Computed values

r²SCAN+rVV10 run on β-Si3N4 (0001) with surface densities of 6.0 nm⁻² for NH2 and 6.0 nm⁻² for NH, surface N atom (bonded to Si, and to Ta of the adsorbate; accepting an H bond from N; level with the adsorbate-free surface's top heavy atom) beside the adsorbed product of the step N-H* + TaCl5 → N-TaCl4* + HCl, areal coverage of 0.67 per square nanometer (remark: the product may have lower forms) finished: nitrogen–silicon bond length = 1.72 Å, r(N_surf–Ta_ads) = 1.79 Å, H···A contact length of the accepted hydrogen bond (D = N) = 1.85 Å